DFT results

orthorhombic CaPtCd (space group Pnma); r²SCAN; lowest plasma frequency of any direction 4.24 eV; highest plasma frequency of any direction 4.56 eV; root-mean-square Fermi velocity 6.84 10⁵ m/s; resistivity times mean free path 17.9 10⁻¹⁶ Ω m²; resistivity times mean free path, along the best axis 17.1 10⁻¹⁶ Ω m²; resistivity times mean free path, along the worst axis 19.5 10⁻¹⁶ Ω m²
trigonal ZnGeSe₂ (space group P3m1); a calculation of masses (PBEsol's bands fitted to HSE06's, with spin-orbit coupling); assured density-of-states mass of the electrons in HSE06 0.60 mₑ
tetragonal SiP₄S₄ (space group P-4); optB86b-vdW; volume 21.9 Å³/atom
hexagonal LaCdIn (space group P6₃mc); phonons alone in PBEsol, at 300 K; mean free path of electrons at 300 K 29.7 nm
cubic Th₃PbC (space group Pm-3m), wavelength: 450, thickness: 10; GGA-PBEsol; least plasma energy over polarisations 4.62 eV; reflectance at 450 nm 55 %; plasmonic quality −ε1/ε2 at 450 nm 0.18; lightness L* 80; redness a* 2; yellowness b* 3
Y2SeI2 (space group P-3m1); r2SCAN+rVV10; width of the hyperbolic range of photon energy 1.09 eV; chroma C* 12; lightness L* 58; redness a* 10; yellowness b* -7; least plasma energy over polarisations 0.24 eV
Na2SiP2 (space group Ibam); r²SCAN; electronic permittivity 6.04
rocksalt TiN; GGA-PBEsol; logarithmic mean energy of the phonons that couple 36.2 meV; London penetration depth without defects 32 nm; coherence length without defects 71 nm; spread of the superconducting gap over the Fermi surface 41 %; product of λ and the phonons' mean square energy 1252 meV²
cubic Cu₂BeZn (space group Fm-3m); r²SCAN; least plasma energy over polarisations 9.62 eV; share of sunlight that a flat surface absorbs 12 %; plasmonic quality −ε1/ε2 at 800 nm 11.73; reflectance at 800 nm 97 %; transmittance of daylight through a film 10 nm thick 63 %
cubic CsAu (space group Pm-3m), carriers: holes; a thermal average over PBEsol's bands (fitted to HSE06's, with spin-orbit coupling); holes' conductivity mass on HSE06's bands 0.157 mₑ
monoclinic SrS₂ (space group C2/c); r2SCAN, fully quasi-harmonic; mean linear thermal expansion at 300 K in the full quasi-harmonic approximation by r2SCAN 17.6 10⁻⁶/K
PbHf2N3 (space group R-3m); r2SCAN+rVV10; density 11.30 g/cm³; energy above competing phases 77 meV/atom; cohesive energy 6.58 eV/atom; states at Fermi level 0.08 per eV per atom